r2SCAN on r2SCAN+rVV10 geometries predicts that a Si atom (in C4H10NSi; bonded to N, and to 3 Rh of the surface) of reacted SiH3(NEt2) (split into C4H10NSi (on Rh) and 3 × H (on Rh)) on bare Rh(111) (coverage 1.01 per nm²) (remark: other products may be lower) has a ground-state Bader charge of Si of 1.83 e, a Bader charge on core-ionised Si, counting the hole's positive charge of 0.91 e and an adsorbate Bader electron gain in the core-hole state (overstates charge transfer) of 1.75.
r2SCAN on r2SCAN+rVV10 geometries gives a Si atom (in Cl5Si2; bonded to 2 Cl and Si, and to 2 O of the surface) of the adsorbed product of the step O-H* + Si2Cl6 → O-Si(SiCl3)Cl2* + HCl (SiCl3 = trichlorosilyl) on bixbyite (Ia-3) In<sub>2</sub>O<sub>3</sub> with a hydroxylated (111) face carrying bridging OH at an areal density of 3.4 nm⁻² (surface coverage 0.56 nm⁻²) (remark: the product may have lower forms) a ground-state Bader charge of Si of 2.63 e, a Bader charge on core-ionised Si, counting the hole's positive charge of 1.78 e and an adsorbate Bader electron gain in the core-hole state (overstates charge transfer) of 0.41.
DFT-r2SCAN gives silicon diffusion via vacancies in tetragonal N<sub>2</sub>TaTi [I4<sub>1</sub>/amd] (alloy with ordered site occupancy, diffusing atom at a N lattice site, forming a pair with a missing N atom) a q<sub>Bader</sub>(Si) at the transition state of -1.22 e, a Si magnetic moment at the saddle point of 0 μ_B, a defect relaxation volume in the saddle-point configuration of 15.0 Å3, a shortest Si-Ti interatomic distance at the saddle point of 2.30 Å, a shortest Si-Ta interatomic distance at the saddle point of 2.35 Å and a shortest Si-N interatomic distance at the saddle point of 2.95 Å.
r2SCAN on r2SCAN+rVV10 geometries gives a surface Si atom (bonded to 3 N, and to F of the adsorbate; 0.4 Å below the adsorbate-free surface's top heavy atom) beside intact adsorbed CF4 on pristine β-Si<sub>3</sub>N<sub>4</sub>(0001) (surface coverage 0.67 nm⁻²) (remark: the surface is metastable, as it has a lower form; at best metastable, as a reacted form is lower) a ground-state Bader charge of Si of 3.02 e and a Bader charge on core-ionised Si, counting the hole's positive charge of 2.91 e.